Simulation summary

* hexagonal La$_{2}$O$_{3}$, hafnium-hydrogen pair (Hf$_{\mathrm{La}}$–H$_{\mathrm{i}}$), ground-state configuration in each charge state: HSE06 (remark: not checked against measurements) transition level above the valence band top at a hydrostatic volume change of -1.5% (+2/0) 3.341 eV, transition level above the valence band top at a hydrostatic volume change of +1.5% (+2/0) 3.360 eV, transition level above the valence band top at -2% biaxial strain in the (001) plane (+2/0) 3.284 eV, transition level above the valence band top at +2% biaxial strain in the (001) plane (+2/0) 3.305 eV, transition level above the valence band top at -1% strain under uniaxial stress along [100] in the most favourable orientation (+2/0) 3.318 eV, transition level above the valence band top at +1% strain under uniaxial stress along [100] in the most favourable orientation (+2/0) 3.343 eV
* InGaZnO4 (P2/m), N on O's site next to a vacancy of Zn, with its cations ordered, on the O site with 2 Ga + 2 Zn neighbours at a mean 2.03 Å, net spin 0 μB at charge -1 and 1 μB at charge -2, in a metastable form at charge -1: HISS (remark: one charge is never the lowest (negative U); a lower electronic state was found; such values missed their lab check) emission width at 0 K (electron capture at charge -1) 0.51 eV
* unpassivated Si(111)-2×2 with adatoms and rest atoms, etch step SF4(g) → F (on 1 Si) + SF3 (on 1 Si) (SF4 breaking its S-F bond), 1.54 nm² surface cell: r2SCAN+rVV10 (remark: not checked against measurements) activation barrier (from the adsorbed state) 0.17 eV, transition-state energy (relative to the separated reactants) -0.48 eV, reverse barrier 3.39 eV
* zinc-blende GaP (F-43m), Sb on Ga's site, net spin 1 μB at charge +1 and 0 μB at charge 0: HISS (remark: such values missed their lab check) relaxation energy (charge +1, from the geometry of charge 0) 0.31 eV, Huang Rhys factor (charge +1, from the geometry of charge 0) 29, effective phonon energy (charge +1, along the +1/0 configuration coordinate) 10 meV, relaxation energy (charge 0, from the geometry of charge +1) 0.25 eV, Huang Rhys factor (charge 0, from the geometry of charge +1) 18, effective phonon energy (charge 0, along the +1/0 configuration coordinate) 13 meV
* SiO$_{2}$ on the (001) surface of relaxed Si$_{0.25}$Ge$_{0.75}$, Ge dangling bond (backed by two Ge and one Si) (charge 0; spin moment 1 μB; 0.5 Å into the Si0.25Ge0.75 from the interface; nearest its centre are Ge at 0.0 Å, Si at 2.4 Å and Ge at 2.5 Å) in a stack: PBEsol on HSE06 geometries (remark: atoms' shifts narrowly missed their lab check; one small model of the interface; the alloy is an ordered stand-in) initial-state Ge 2p binding-energy shift caused by the defect (one atom 0.0 Å from the defect's centre) -0.03 eV, initial-state Si 2p binding-energy shift caused by the defect (one atom 2.4 Å from the defect's centre) -0.04 eV, initial-state Ge 2p binding-energy shift caused by the defect (mean over 2 atoms 2.5 Å from the defect's centre) -0.03 eV, initial-state O 1s binding-energy shift caused by the defect (one atom 3.0 Å from the defect's centre) 0.00 eV, initial-state O 1s binding-energy shift caused by the defect (mean over 2 atoms 3.4 Å from the defect's centre) -0.01 eV, initial-state O 1s binding-energy shift caused by the defect (one atom 3.5 Å from the defect's centre) -0.03 eV
* rhombohedral Bi$_{2}$Te$_{3}$ (R-3m, rhombohedral), interstitial titanium atom: r2SCAN+rVV10 with HSE06 band edges (remark: a lower state may be missing; such peaks were too low in GaN; this method missed its lab check on levels) emission peak if radiative (electron capture at charge +3) 0.41 eV
* O adatom on the mixed Ni/Si-terminated NiSi(010) surface, axes b < a < c, the most weakly bound atom of an adsorbed layer of 5.2 O atoms/nm² (3 per cell), with the others left on the surface, most stable site: rev-vdW-DF2 height of O above the clean surface's top atoms 0.91 Å, distance from O to the nearest Si 1.73 Å, distance from O to the nearest other O of the layer 2.69 Å, Bader charge of O -1.53 e
* beta-Si$_{3}$N$_{4}$, carbon-magnesium pair (C$_{\mathrm{N}}$–Mg$_{\mathrm{Si}}$), ground-state configuration in each charge state: HSE06 (remark: the supercell may bias an open shell's anisotropy; not checked against measurements) slope of the formation energy with tensile biaxial strain in the (001) plane (charge 0) -366 meV/%, slope of the formation energy with tensile strain under uniaxial stress along [100] (charge 0, minimum over orientations) -151 meV/%, slope of the formation energy with tensile strain under uniaxial stress along [100] (charge 0, maximum over orientations) -40 meV/%
* bare AlN(10-10), surface Al atom (bonded to 3 N, and to O of the adsorbate; level with the adsorbate-free surface's top heavy atom; one of 5 alike) beside reacted W(CO)6 (split into C6O5W (on Al and N) and O (on Al)), coverage 1.08 per nm²: PBEsol ΔSCF on r2SCAN+rVV10 geometries (remark: its lab check passed, but had no case like this; other products may be lower) core-level Al 2p3/2 binding-energy shift (relative to the substrate's own line) 0.59 eV
* PbZrO$_{3}$ (Pbam, orthorhombic), boron replacing oxygen, site 4f (2 Zr neighbours, ⟨d⟩ = 2.05 Å): r²SCAN (remark: this charge state isn't settled) distance from the B atom to its nearest neighbour, O (charge +5) 1.37 Å, displacement of the B atom from the lattice site (charge +5) 2.43 Å, distance from the B atom to its nearest neighbour, O (charge +4) 1.38 Å, displacement of the B atom from the lattice site (charge +4) 2.53 Å, distance from the B atom to its nearest neighbour, Zr (charge -3) 2.30 Å, displacement of the B atom from the lattice site (charge -3) 0.12 Å
* hydroxylated wurtzite-phase ZnO(10-10) carrying 3.0 terminal and 3.0 bridging OH with 3.0 co-adsorbed H$_{2}$O per nm², reacted hexafluoroacetylacetone (enol) (split into C5HF6O2 (on Zn) and H (on O)), areal coverage of 0.75 per square nanometer: r2SCAN on r2SCAN+rVV10 geometries (remark: other products may be lower) shift of the vacuum level by the adsorbate (relative to the adsorbate-free surface) 0.10 eV
* Si–N bond cleavage in Si(CH$_{3}$)(OH)$_{2}$-NHSiH$_{3}$ (SiCN cluster model) by HF$_{2}$⁻ and NH$_{4}$⁺ in aqueous solution, associative route in 1 M pre-associated etchant with 3 extra explicit solvent waters: LC-ωPBE-D3(BJ)/SMD//B3LYP-D4 (remark: this method missed its lab check; in ωB97M-V/SMD it lies below a neighboring minimum, so is no barrier from that side) Gibbs energy of the third transition state relative to the separated reactants (Si-N breaks, 25 °C) 19.7 kJ/mol
* amorphous SiO$_{2}$ slab bearing 4.1 OH per square nanometer of surface, band of the Si-O stretch of OH bonded to Si (3 modes per cell) at the reacting site before the step O-H* + Si(nPr)(OMe)3 → O-Si(nPr)(OMe)2* + MeOH, cell area 1.5 nm²: rev-vdW-DF2 (remark: one small patch, and a learned potential made the glass) mean length of the stretching bonds 1.641 Å
* a-In–Ga–Zn–O with cation ratio In:Ga:Zn = 3:1:1, O atom (bonded to 3 In and 1 Zn at 1.97 to 2.25 Å), pristine, quenched model 5: r²SCAN (remark: such values missed their lab check; a learned potential made the glass) quadrupole coupling C_Q of ¹⁷O 1.55 MHz, field-gradient asymmetry η 0.75
* ordered Mg$_{0.5}$Zn$_{0.5}$Se (P-4m2, tetragonal), aluminum replacing zinc, ordered phase of the alloy: r2SCAN+rVV10 with HSE06 band edges + a hydrogenic model with r2SCAN's band mass (remark: the host's gap may be too narrow; this method missed its lab check) transition level above valence band (+1/0) 2.90 eV, transition level below conduction band (+1/0) 0.04 eV
* NiAl (Pm-3m, cubic), cadmium replacing aluminum, rich limits from the elemental reference phases or the onset of spontaneous vacancy formation, neglecting secondary compound phases: RPBE on r2SCAN geometries (remark: not checked against measurements) solution energy (Ni-rich, Cd from bulk Cd) 0.50 eV, solution energy (Al-rich, Cd from bulk Cd) 1.54 eV
* V_As defect in the vicinity of the interface between HfO$_{2}$ and the In-terminated (001) surface of InAs, at 1.9 Å into InAs off interface 1, the cation-terminated InAs (001) upper face bordering HfO$_{2}$, with bonds to 4 In: r²SCAN (remark: one site in one model; shallow levels aren't counted) stable charge across the gap of InAs 1 e
* a single Co adatom at a close-packed step of Au(100): transition-state theory on r2SCAN+rVV10 (remark: this method missed its lab check on barriers; the prefactor is assumed, and may be tenfold off) rate per path of descending the step by exchange (25 °C) 1.1e+07 s⁻¹, rate per path of descending the step by exchange (100 °C) 1.5e+08 s⁻¹, rate per path of descending the step by exchange (250 °C) 2.9e+09 s⁻¹, rate per path of descending the step by exchange (400 °C) 1.5e+10 s⁻¹
* bare TiN(100), F atom (in C5H2F5O2; bonded to C; one of 4 alike) of reacted hexafluoroacetylacetone (enol) (split into C5H2F5O2 (on Ti) and F (on Ti)), coverage 0.86 per nm²: r2SCAN ΔSCF on r2SCAN+rVV10 geometries (remark: not checked against measurements; other products may be lower) core-level F 1s binding-energy shift (relative to F bonded to C in gaseous Hhfac, a mean over 6 such atoms, after adding the adsorbate-free surface's work function) -2.76 eV, initial-state part of the F 1s shift (relative to F bonded to C in gaseous Hhfac, a mean over 6 such atoms, after adding the adsorbate-free surface's work function) -1.05 eV, final-state (screening) part of the F 1s shift (relative to F bonded to C in gaseous Hhfac, a mean over 6 such atoms, after adding the adsorbate-free surface's work function) -1.71 eV
* alpha-Al$_{2}$O$_{3}$, zinc-hydrogen pair (Zn$_{\mathrm{Al}}$–H$_{\mathrm{i}}$), M$_{tot}$ = 0 μ_B at q = 0, M$_{tot}$ = 1 μ_B at q = -1, metastable state at q = -1: HISS (remark: one charge is never the lowest (negative U); such values missed their lab check) vertical photoionization energy (electron release from charge -1) 6.86 eV, vertical emission energy if radiative (hole capture at charge -1) 2.58 eV
* amorphous In-Ga mixed oxide with a molar In-to-Ga ratio of 1:5, O atom (of a hydroxyl; neighbours Ga at 1.90 Å (which has 4 O), Ga at 2.06 Å (5 O); H at 0.977 Å; 0.98 Å from the defect) at interstitial H (charge +1; as a hydroxyl; nearest metals Ga at 2.4 Å, Ga at 2.6 Å, Ga at 2.9 Å, Ga at 2.9 Å and In at 3.1 Å): r2SCAN ΔSCF (remark: a learned potential made the glass; includes a lasting rearrangement of the glass; without the cell's charged background, about 0.2 eV higher per unit of positive charge) core-level O 1s binding-energy shift (relative to its element's mean in the defect-free film) 1.45 eV
* gaseous Ru(CO)4(N2), name: tetracarbonyl(dinitrogen)ruthenium: binary-encounter-Bethe (BEB) theory on G0W0 levels//ωB97X-D3(BJ) (remark: not checked against measurements) peak total electron-impact ionization cross section 20.6 Å², electron energy at the peak of the ionization cross section 89 eV
* 4H-SiC, rhenium replacing silicon, 4H polytype, charge 0, spin 1/2, on the hexagonal site of Si, about Cs symmetry, nucleus: C with 3 Si at 1.86 to 1.87 Å and 1 Re at 2.01 Å, 2.01 Å from the atom with the most spin: HSE06 (remark: a mean over unlike nuclei or directions) isotropic ¹³C hyperfine coupling a -11.6 MHz, axial ¹³C hyperfine coupling b (A∥ = a + 2b) 2.85 MHz, net spin on the atom (in its Voronoi cell) 0.032 electrons, net s spin on the atom (in its PAW sphere) -0.002 electrons, net p spin on the atom (in its PAW sphere) 0.003 electrons
* otherwise clean Ge(001)-2×1, with one Ga atom as the first atom's partner in its dimer, reaction Cl* + H* → HCl(g) (recombinative desorption) at neighbouring atoms of two dimers in one row (Ge-Cl and Ge-H), 2.56 nm² cell: transition-state theory on HSE06-D3(BJ)//r2SCAN+rVV10 (remark: r2SCAN+rVV10 missed its lab check on barriers; the saddle may be that of another motion) log10 of the rate constant of crossing the barrier in s⁻¹ (300 °C) -2.2, log10 of the rate constant of crossing the barrier in s⁻¹ (400 °C) 0.3, log10 of the rate constant of crossing the barrier in s⁻¹ (500 °C) 2.1
* TiC/o-HfO$_{2}$/TiC stack in short circuit ((001)-oriented Pca2_1 film, C-terminated (111) electrodes), 8 cation planes thick, rock-salt TiC strained to fit the film, single domain, polarization counted from cubic fluorite: TASK on r2SCAN+rVV10 geometries (remark: the same calculation in r2SCAN+rVV10 missed its lab check; an electrode reconstructed; an interface reacted; includes any change in the interface's bonding) change in the electron barrier on polarization switching (pointing away from the electrode minus toward it) -1.28 eV
* bare θ-TaN(0001), ending in Ta, C atom (in C2H3O; bonded to O and C, and to 3 Ta of the surface) of reacted acetic acid (split into C2H3O (on Ta), O (on Ta) and H (on Ta)), coverage 1.12 per nm²: r2SCAN on r2SCAN+rVV10 geometries (remark: the surface is metastable, as it has a lower form; other products may be lower) Bader charge of C (ground state) -0.31 e, Bader charge of C (with the core hole, counting its charge) -0.80 e, adsorbate's gain of Bader electrons with the core hole (which overstates the charge transfer) 0.85
* reaction Al(N(CH3)2)* → Al* + N(CH3)2* on Al/Rh-terminated RhAl(110) precovered with 4.0 Cl per nm², surface cell area 1.01 nm²: harmonic transition-state theory on optB88-vdW//rev-vdW-DF2 (remark: the same calculation in rev-vdW-DF2 missed its lab check on clean surfaces' barriers; the layer rearranges into a higher form than its reference, and a lower one may exist; an adsorbed state may be short-lived; the barrier may be too high, as the path starts above the reactants' lowest state) log10 of the backward rate constant in s⁻¹ (300 °C, per site at unit coverages) 10.1
* transfer of one oxygen atom from HCOOH* to the surface, leaving CHOH*, on Rh(111) initially covered with 1.9 EtCp groups/nm², surface cell area 1.57 nm²: harmonic transition-state theory on r2SCAN+rVV10//rev-vdW-DF2 (remark: the same calculation in rev-vdW-DF2 missed its lab check on clean surfaces' barriers; any barrier to entering the layer is left out; the slab's lower magnetic state isn't used) log10 of the reaction probability per collision from the gas (300 °C, if the layer doesn't block it) -5.3
* HF-induced Si–Si bond scission in the silicon model cluster Si(OH)$_{3}$–SiH$_{2}$F in the aqueous phase, 3 additional explicit water molecules, 1 M etchant, associative mechanism: DLPNO-CCSD(T)/CBS//B3LYP-D4 plus ωB97M-V/SMD solvation (remark: this method missed its lab check; the change with temperature is unreliable) log10 of the Eyring rate per bond in s⁻¹ (80 °C, 1 mol/L of etchant) -1.8
* W$_{2}$N (I4$_{1}$/amd, tetragonal), suspended (101)-oriented film, 0.38 nm in thickness,, 6-atomic-layer slab, W-terminated on both sides, each cut 0.94 Å above the next N/W layer, transport along [1-1-1] at 300 K: PBEsol on rescaled r2SCAN geometries (remark: not checked against measurements) ballistic conductance per width 5.29 G₀/nm, ballistic conductance per cross-sectional area 1.09 ×10¹⁵ S/m², ratio to the bulk's ballistic conductance per area 1.30, ratio to the bulk's conductivity (at the same constant relaxation time) 0.915
* diamond-cubic Ge (Fd-3m), B on Ge's site next to Si on Ge's site, at the measured lattice, charge -1, C3v symmetry: PBEsol bond length B-Si (at the defect, 64-site cell, one k-point) 2.078 Å
* H-covered InN(000-1) surface, reaction GaCH3(g) + H* → GaH(CH3)* (insertion in a surface bond) at a surface N atom, 75% H coverage of the top-layer atoms, lateral cell area 1.30 nm²: rev-vdW-DF2//r2SCAN+rVV10 (remark: not checked against measurements) activation barrier (from the adsorbed state) 1.24 eV, transition-state energy (relative to the separated reactants) -0.16 eV, reverse barrier 0.93 eV